Calculated properties

| Compound | Case | Method | Remark | Site spin magnetisation (Voronoi-cell integration) [electrons] |
|---|---|---|---|---|
| baddeleyite (zirconium dioxide) | Bi_Zr, charge 0, spin 1/2, about C1 symmetry, nucleus: Bi with 7 O at 2.13 to 2.43 Å, part of the defect and with the most spin | r2SCAN on HSE06 geometries | this charge is never the stable one | 0.218 |